Crystal	Symmetry	Theory	Valence-band separation E_v1 − E_v2 [eV]
CuNbO₃	No. 12	DFT-r2SCAN	0.00
Na5At4Cl	I4/mmm	r²SCAN+rVV10	0.00
C₂₀H₁₂Cl₄N₂	No. 14	r²SCAN+rVV10	0.00
Ba₂GeS₃F₂	No. 62	DFT-r2SCAN	0.00
CsAgSnBr₆	No. 149	r²SCAN+rVV10	0.00
Ca₂NbO₃N	No. 36	DFT-r2SCAN	0.00
ReCl₃ (rhenium(III) chloride)	No. 166	r²SCAN+rVV10	0.00
KInI₂	No. 123	r²SCAN+rVV10	2.20